Calculated properties

α-LaC₂, at 2 GPa; revPBE+D3(BJ); electronic DOS in a window of about ±0.2 eV centered on the Fermi energy: 0.338 states/eV per atom; average Fermi velocity: 7.282 10⁵ m/s